DFT results

Formula  Space group  Method  Mean atomic volume [Å³ per atom]
Ca2NbN3  C2/c  DFT-LDA  15